RPBE gives F migration in bulk fcc Ir (remark: the same calculation in r2SCAN missed its lab check) an activation energy of diffusion, E_a, with any defect formation energy included of 2.81 eV.

RPBE gives Ag diffusion along the Σ17 (410)[001] symmetric tilt grain boundary in fcc Cu (remark: the same calculation in r2SCAN missed its lab check) a diffusion activation energy along [1-40], including any defect formation of 1.80 eV.

r²SCAN predicts that H diffusion along the coincidence interface of Ir(111) with TiN(001) (matched at 16:11 surface cells, rotated by 4.3°, TiN strained by 3.6% and 0.3%) (remark: this method missed its lab check; an idealized interface) has a diffusion activation energy along [-101], including any defect formation of 0.32 eV, a diffusion activation energy along [1-21], including any defect formation of 0.32 eV, an activation energy in the easiest direction minus the bulk value of 0.02 eV and a Q_gb − Q_v + E_seg (minimum over directions, E_seg < 0 for segregation) of -0.81 eV.